Calculated properties

When the Va_{Ba}× defect in Ba2Bi2Se5 in P-3m1 (36-atom cell) is calculated with r2SCAN+D3(BJ), the calculated widest gap near the Fermi level is 0.903 eV and the calculated gap between filled and empty levels is 0.000 eV.

When the Cl_{Se} defect in a sheet of Mg2SeI2 (1 in 9) is calculated with HSE06 hybrid DFT, the calculated widest gap near the Fermi level is 3.333 eV and the largest spin moment on one atom is 0.033 μB.

We ran HSE06 hybrid DFT on Al3PAs2 in Pm and found that its calculated widest gap near the Fermi level is 2.066 eV and its calculated gap between filled and empty levels is 2.066 eV.

When Pb2CdSe2Te in P-3m1 is calculated with DFT-LDA, the calculated widest gap near the Fermi level is 0.388 eV and the calculated gap between filled and empty levels is 0.388 eV.